Computed values

At the r2SCAN+rVV10 level, the Ge_B defect in SrGa2B2O7 [R32, #155] (1 in 8) (remark: doubtful: it includes the strain energy of another functional's geometry) shows an energy of substitution of 3.75 eV.

According to DFT (r2SCAN), a (0001) film of TaRh3 (about 11 Å thick) has an E_vac − EF of 4.93 eV.